r²SCAN with HSE06's shift run on melt-quenched amorphous SiO2-Y2O3-B2O3 (molar ratio 72.6:19.1:8.3) (remark: a learned potential made the glass) finished: calculated Tauc gap = 6.64 eV, refractive index at 633 nm = 1.655
r²SCAN with HSE06's shift run on non-crystalline In0.7Zn0.13Ge0.11Al0.06O1.49 (remark: a learned potential made the glass) finished: refractive index at 633 nm = 2.061
r²SCAN+rVV10 run on non-crystalline Te0.83Ge0.17 (remark: a learned potential made the glass) finished: density = 5.494 g/cm³, Young's modulus = 19.0 GPa, mean coordination = 2.50, formation energy = 0.0920 eV/atom
r²SCAN with HSE06's shift run on non-crystalline Te0.31Sb0.29Ge0.2Si0.2 (remark: a learned potential made the glass) finished: refractive index at 1550 nm = 4.642
r²SCAN+rVV10 run on non-crystalline Ga0.43Ge0.3Zn0.27O1.52 (remark: a learned potential made the glass) finished: density = 5.043 g/cm³, Young's modulus = 90.4 GPa, mean coordination of the cations = 4.50, mean bond length = 1.889 Å, formation energy = -1.82 eV/atom
r²SCAN+rVV10 run on amorphous Al63Y20Hf17 oxide (remark: a learned potential made the glass) finished: density = 4.980 g/cm³, Young's modulus = 142 GPa, mean coordination of the cations = 5.30, mean bond length = 2.000 Å, formation energy = -3.46 eV/atom
r²SCAN+rVV10 run on non-crystalline Sn0.7Zn0.25Si0.05O1.75 (remark: a learned potential made the glass) finished: density = 6.109 g/cm³, Young's modulus = 109 GPa, mean coordination of the cations = 5.43, mean bond length = 2.036 Å, formation energy = -1.77 eV/atom
r²SCAN+rVV10 run on non-crystalline In0.63Si0.26Sn0.11O1.69 (remark: a learned potential made the glass) finished: density = 5.652 g/cm³, Young's modulus = 94.1 GPa, mean coordination of the cations = 5.20, mean bond length = 2.037 Å, formation energy = -2.11 eV/atom
r²SCAN+rVV10 run on non-crystalline Te0.75Se0.2As0.05 (remark: a learned potential made the glass) finished: Young's modulus = 17.3 GPa, mean coordination = 2.25, mean bond length = 2.732 Å, formation energy = 0.109 eV/atom
r²SCAN with HSE06's shift run on non-crystalline Se0.4Ge0.34As0.26 (remark: a learned potential made the glass; this method failed a lab check: Tauc gap, between like materials) finished: calculated Tauc gap = 0.988 eV
r²SCAN+rVV10 run on amorphous Hf30In30Sn20Zn20 oxide (remark: a learned potential made the glass) finished: density = 7.474 g/cm³, Young's modulus = 118 GPa, mean coordination of the cations = 5.60, mean bond length = 2.092 Å, formation energy = -2.38 eV/atom
r²SCAN run on a-Zr0.65Ti0.2Mg0.15 (remark: a learned potential made the glass) finished: density = 5.512 g/cm³, mean coordination = 12.1, mean bond length = 3.127 Å, formation energy = 0.156 eV/atom
r²SCAN+rVV10 run on non-crystalline As0.33Se0.3Sb0.21In0.16 (remark: a learned potential made the glass) finished: density = 5.509 g/cm³, Young's modulus = 33.4 GPa, mean coordination = 3.24, mean bond length = 2.671 Å, formation energy = -0.147 eV/atom
r²SCAN run on non-crystalline Ge0.64Nb0.21Ti0.09Bi0.06O2.08 (remark: a learned potential made the glass) finished: static dielectric constant = 9.31
r²SCAN+rVV10 run on non-crystalline ZnSnInOx (Zn:Sn:In = 62:23:15) (remark: a learned potential made the glass) finished: density = 6.093 g/cm³, Young's modulus = 101 GPa, mean coordination of the cations = 4.86, mean bond length = 2.041 Å, formation energy = -1.64 eV/atom
r²SCAN run on non-crystalline Se0.46As0.39Ge0.08S0.07 (remark: a learned potential made the glass) finished: static dielectric constant = 11.1